When ZnCu2B2O6 (space group P21/c) is calculated with r2SCAN meta-GGA, the average volume per atom is 10.2 Å^3/atom. When Be2SrTl2F8 (space group C2) is calculated with r2SCAN+rVV10, the mean net atomic charge of Tl from Bader analysis is 0.89 e, the mean net atomic charge of Sr from Bader analysis is 1.75 e, the mean net atomic charge of Be from Bader analysis is 1.78 e and the mean net atomic charge of F from Bader analysis is -0.88 e. When Tc3GaO12 (space group R3c) is calculated with r2SCAN meta-GGA, the electron effective mass in the ab plane is 18 m0 and the electron effective mass along c is 15 m0. We ran r2SCAN meta-GGA on NbV2Ga2 (space group C2/m) and found that its CIELAB lightness is 78, its a* is 0.00, its colour coordinate b* is -1 and its C* (CIELAB color) is 1.